Compound  System  Method  Remark  Result
tetragonal P42/nmc phase of ZrO₂ with Y (12.5% of cation sites) and Ge (6.25% of cation sites), charge-balanced by vacancies on 3.12% of the O sublattice  unstressed, disorder represented by a single Zr₂₆Y₄Ge₂O₆₂ quasirandom cell  r²SCAN+rVV10  -  effective coordination number of O 3.2; mean bond length of O 2.123 Å
gaseous LaCp3(PH3)  -  PBE0-D3(BJ)  -  dipole moment 2.59 D; HOMO energy -5.78 eV; calculated HOMO-LUMO gap 5.13 eV; zero-point energy 726.8 kJ/mol; standard entropy at 298 K 572 J/(mol K); harmonic wavenumber of the strongest infrared band 779 cm-1
CHCHCHCHCHO(ads) → CHCHCHCHCO(ads) + H(ads) on the Rh(111) surface  -  optB88-vdW//rev-vdW-DF2  the same calculation in rev-vdW-DF2 missed its lab check  activation barrier from the adsorbed reactant 0.44 eV
Al/Pd-terminated B20 PdAl(100) with a flat, clean surface  cut with its top layer 0.96 Å above the next (Al/Pd) layer, primitive surface cell  r²SCAN + Boltzmann transport  this method missed its lab check on pure metals; leaves out conduction by topological surface states  diffuseness 1 - p of electron scattering (share of drift momentum lost, 0 if specular) 0.363; added resistivity times thickness per surface of a thick film (averaged over current directions) 12.79 μΩ cm nm; added resistivity times thickness per surface of a thick film (current along the less resistive of two perpendicular surface axes) 12.55 μΩ cm nm; added resistivity times thickness per surface of a thick film (current along the more resistive of two perpendicular surface axes) 13.04 μΩ cm nm; diffuseness 1 - p of electron scattering (share of drift momentum lost, 0 if specular) (before relaxation) 0.346; added resistivity times thickness per surface of a thick film (if it were fully diffuse) 35.23 μΩ cm nm
pyrrole adsorbed on Ir(111), with a quarter layer of O in fcc hollows (2×2)  not dissociated, surface concentration 0.98E14 cm-2  r²SCAN+rVV10  a bond of the surface opens  shortest bond from adsorbate C to surface Ir 2.10 Å; shortest bond from adsorbate N to surface Ir 2.10 Å; shortest bond from adsorbate C to surface O 1.34 Å; largest change in C-N bond length on adsorption 0.192 Å; largest change in C-C bond length on adsorption 0.163 Å; largest change in C-H bond length on adsorption 0.028 Å
Ge_In near the a-HfO₂/a-In₂O₃ interface  distance from interface 1 into the amorphous In₂O₃: 3.1 Å  DFT-HSE06  one site in one model; the glass itself may hold the carrier; includes a wider rearrangement of the stack; this method missed its lab check  transition level above valence band of amorphous In2O3 (+3/+1) 1.43 eV
gallium(III) antimonide  Si-on-Sb substitution, dopant-favourable growth limit, (Δμ_Si, Δμ_Sb) = (0, -0.42) eV with respect to the elements  r²SCAN+rVV10 with HSE06 band edges + a hydrogenic model with r²SCAN's band mass  an unsure finite-size correction; not checked against measurements  formation energy with Fermi level at valence band top (charge 0) 0.53 eV
dissociative electron capture by gaseous NbOCl₃ to give NbCl₃ + O⁻  -  r²SCAN-D4//ωB97X-D3(BJ)  not checked against measurements  thermochemical threshold energy at 0 K 6.18 eV